Calculated properties

Within HSE06+D3, CTe2 (Pbcn) (at 1.5 GPa) is found to have a cell volume per atom of 31 Å³ per atom.